DFT results

NbFeCoSi [No. 216], -3% uniaxial strain along [110] by CHGNet 0.3.0 (machine-learned potential) => V/N 12.6 Å³/atom
cubic Li2S by PET-OMAD-S+D3(BJ) (machine-learned potential) => Voigt–Reuss–Hill shear modulus 36.66 GPa, aggregate Young's modulus Y (VRH) 86.38 GPa, elastic stiffness constant C11 90.60 GPa, elastic stiffness constant C12 21.75 GPa, elastic stiffness constant C44 38.24 GPa, ν (Hill average) 0.178